Calculated properties

NiSnTe$_2$ in R$\bar{3}$m, no. 166 by GGA-PBEsol -> Debye characteristic temperature from elastic data 229.1 K
Ca2PF in Pmmn by HSE -> lowest ω$_{opt}$(Γ) (< 0 if imaginary) 96.38 cm⁻¹
ordered PbSnSe$_{1.5}$Te$_{0.5}$ in Cm, no. 8 by MACE-MPA-0 (machine-learned potential) -> G$_{VRH}$ 13.42 GPa, polycrystalline Young's modulus (Hill) 35.54 GPa, largest normal-mode wavenumber at the simulation cell's Brillouin-zone center 129.2 cm⁻¹, Poisson's ratio (Voigt–Reuss–Hill average) 0.324, polycrystalline longitudinal sound velocity 2.724 km s⁻¹, polycrystalline transverse sound velocity 1.390 km s⁻¹
HfW2S2Se4 in P3m1 by SCAN+rVV10 -> near-Fermi-level density of states (DOS, window half-width ≈ 0.2 eV) 0.293 states/eV per atom